Task: estimate the HISS result for C on the O site (C(O)) in hexagonal La₂O₃ (net spin 1 μB at charge +3 and 2 μB at charge +2, in a metastable form at charge +2) (remark: one charge is never the lowest (negative U); a lower electronic state was found; such values missed their lab check).
Answer: lattice relaxation energy in charge state +3, starting from the relaxed structure of charge state +2 1.22 eV, S (q = +3, from the q = +2 geometry) 52, effective phonon frequency ħΩ for charge state +3 in the +3/+2 configuration coordinate diagram 20 meV, lattice relaxation energy in charge state +2, starting from the relaxed structure of charge state +3 1.18 eV, S (q = +2, from the q = +3 geometry) 50 and effective phonon frequency ħΩ for charge state +2 in the +3/+2 configuration coordinate diagram 19 meV

Q: What does r2SCAN with a full core hole give for an O atom (neighbours Ga at 1.82 Å (which has 4 O), Zn at 1.91 Å (4 O), Ga at 1.92 Å (5 O)) in amorphous gallium zinc oxide with an atomic Ga:Zn ratio of 5:1 (defect-free, quenched sample 4, 1 eV broadening, energy scale calibrated to ZnO's measured peak) (remark: such values missed their lab check; a learned potential made the glass)?
A: The O K-edge NEXAFS peak position (5th of 5) is 545.9 eV.

Q: What does r2SCAN+rVV10 give for the band of the antisymmetric Rh-O stretch of O bonded to C and three Rh (mixed with the skeletal bend at Rh bonded to O and 9 Rh; 2 modes per cell) at the reacting site before the step OMe* → O* + CH3* (earlier: OMe is adsorbed alone) on pristine Rh(111) (1.0 nm² cell) (remark: such values missed their lab check in r2SCAN+rVV10)?
A: The lowest harmonic frequency in the band is 328 cm⁻¹ and the harmonic vibrational frequency of the band's highest mode is 335 cm⁻¹.

Q: What does RPBE on r2SCAN geometries give for a Ta interstitial defect (Taᵢ) in TiB₂ [No. 191] (remark: not checked against measurements; may not be converged with the cell's size; it pushes an atom of Ti off its site)?
A: The solution energy of Ta relative to bulk Ta is 11.31 eV.

Task: estimate the rev-vdW-DF2 result for the band of the twist of GeH2 bonded to Ge and Si (mixed with the wag of GeH2 bonded to Ge and Si; one mode per cell) at the reacting site after the step Ge2H6(g) → Ge2H5* + H* (at the two atoms of one dimer (bare Si and bare Si)) on Si(001)-(2×1) slab with the remaining surface sites passivated by hydrogen (2.4 nm² cell) (remark: not checked against measurements; the product may have lower forms).
Answer: infrared band strength per cell for out-of-plane polarisation 22 km/mol

Task: estimate the LAK on r2SCAN geometries result for an O atom (bonded to 2 In and 2 Ga; 3.76 Å from the defect) at interstitial H (charge +1; as a hydroxyl; nearest metals Ga at 2.3 Å, Ga at 2.4 Å, In at 2.8 Å, Ga at 3.0 Å and Ga at 3.0 Å) in amorphous indium gallium oxide with an atomic In:Ga ratio of 1:2 (remark: such values missed their lab check; a learned potential made the glass).
Answer: ¹⁷O quadrupole coupling constant (C_Q) 2.79 MHz

Task: estimate the RPBE-D3//r2SCAN+rVV10 result for pyridine adsorbed on GaAs(100)-(2×2), ending in As dimers with one H each (coverage 0.78 per nm², intact) (remark: not checked against measurements).
Answer: E_ad (negative values indicate attraction to the surface) -0.44 eV

Task: estimate the RPBE//rev-vdW-DF2 result for the reaction Ru(tmm)(CO)3* → Ru(CH2C(CH)CH2)(CO)3* + H* on Al-terminated RuAl(100) precovered with 14.9 Al per nm² (1.61 nm² cell, tmm: trimethylenemethane) (remark: the surface itself rearranges; an adsorbed state may be short-lived; the layer is metastable; a lower path, on which other bonds change too, may exist; the reactant is unbound in this method, so this means little).
Answer: energy barrier for the surface reaction from the adsorbed initial state 0.77 eV

Q: What does r²SCAN give for N substituting for O near the a-Al₂O₃/a-InGaZnO₄ interface (0.6 Å into the amorphous InGaZnO4 from interface 2) (remark: one site in one model; a metastable level in HSE06; the glass itself may hold the carrier; includes a wider rearrangement of the stack; an unsure charge correction; its depth differs with its charge; the same calculation in HSE06 missed its lab check)?
A: The E_t − E_v (+5/+4), a-InGaZnO₄ is 0.99 eV.

Task: estimate the PBEsol ΔSCF on r2SCAN+rVV10 geometries result for a surface Mo atom (bonded to O and 10 Mo, and to Cl of the adsorbate; 1.1 Å below the adsorbate-free surface's top heavy atom; one of 2 alike) beside the adsorbed product of the step MoO2Cl2 → MoO2Cl* + Cl* on Mo(110) surface with a 1/2 ML (2×1) oxygen overlayer in threefold sites (coverage 0.89 per nm²) (remark: its lab check passed, but had no case like this; the product may have lower forms).
Answer: BE(Mo 3d5/2) relative to the Fermi edge with single-line experimental calibration 228.05 eV and molybdenum 3d5/2 core-electron binding energy shift (ΔCEBE) from the same level in the substrate 0.15 eV

Task: estimate the HSE06 ΔSCF on r2SCAN+rVV10 geometries result for a surface Ge atom (bonded to 3 Ge, and to Cl of the adsorbate; 0.6 Å below the adsorbate-free surface's top heavy atom; one of 3 alike) beside reacted GeCl4 (split into Cl2Ge (on Ge) and 2 × Cl (on Ge)) on clean Ge(100)-p(2×2) surface with asymmetric dimers (coverage 0.78 per nm²) (remark: its lab check passed, but had no case like this; a 3p hole stands in for the 3d one; other products may be lower).
Answer: E_B(Ge 3d5/2) (adsorbate-free surface E_vac = 0, calibrated to one experimental line) 34.41 eV and germanium 3d5/2 core-electron binding energy shift (ΔCEBE) from the same level in the substrate 0.59 eV

Task: estimate the r²SCAN result for N substituting for O near the a-Al₂O₃/a-InGaZn₄O₇ interface (2.2 Å into the amorphous InGaZn4O7 from interface 1) (remark: one site in one model; a metastable level in HSE06; the glass itself may hold the carrier; includes a wider rearrangement of the stack; the same calculation in HSE06 missed its lab check).
Answer: E_t − E_v (+4/+3), a-InGaZn₄O₇ 0.51 eV, E_t − E_v (+3/+2), a-InGaZn₄O₇ 0.36 eV and E_t − E_v (+2/+1), a-InGaZn₄O₇ 0.63 eV

Task: estimate the r2SCAN with half a core hole result for an O atom (neighbours Zn at 1.89 Å (which has 4 O), Zn at 1.91 Å (4 O), In at 2.03 Å (6 O)) in a-In–Ga–Zn–O with cation ratio In:Ga:Zn = 1:1:2 (defect-free, quenched sample 5, 1 eV broadening, energy scale calibrated to ZnO's measured peak) (remark: not checked against measurements; a learned potential made the glass).
Answer: maximum cross-section σ_max of the 1st of 6 O K-edge absorption peaks 0.99 Mb, O K-edge absorption cross section at the 2nd of 6 peaks 0.86 Mb, peak absorption cross section σ_peak at the oxygen K edge (3rd peak out of 6) 0.80 Mb, σ_abs at the 4th of 6 O K-edge maxima 0.71 Mb, σ_abs at the 5th of 6 O K-edge maxima 0.56 Mb and σ_abs at the 6th of 6 O K-edge maxima 0.53 Mb

Q: What does r2SCAN+rVV10 give for the etch step (*N)SiF3 + HF(g) + MeOH(g) → *NH + CH3OH(g) + SiF4(g) (HF breaking the last Si-N back bond, with MeOH as the proton's relay; once the site has reacted with 2 HF; the site also has a dative bond) on β-Si₃N₄(0001) slab capped with 6.0 NH₂/nm² and 6.0 NH/nm² (1.50 nm² cell) (remark: the reference surface relaxed to a lower form)?
A: The slab HOMO energy vs. vacuum before the reaction step is -4.97 eV, the lowest unoccupied orbital energy of the initial slab on the absolute vacuum scale is -0.90 eV, the highest occupied orbital energy ε_HOMO of the slab relative to E_vac (post-step, any volatile product removed) is -4.28 eV and the bottom of the slab's unoccupied states relative to vacuum at the end of the step, with any evolved gas removed is -0.55 eV.

Q: What does r2SCAN+rVV10 give for one Se atom on free-standing monolayer h-BN with a Stone-Wales defect (the relaxed defect's two sides differ, and one is called the upper, at the transition state for passing through) (remark: bonds of the sheet break open; new bonds form within the sheet; the atom heals the defect)?
A: The total magnetization is 0.00 μ_B.

Task: estimate the r2SCAN+rVV10//rev-vdW-DF2 result for the reaction Al(CH3CH(CH2)CH3)2(iPr-amd)* → Al(CH3CH(CH2)CH3)(iPr-amd)* + CH3CH(CH2)CH3* on Al-terminated Ni2Al3(10-11) (iPr-amd: N,N'-diisopropylacetamidinate) (remark: this method puts whole depositions too far uphill).
Answer: reaction energy with each species adsorbed separately -1.29 eV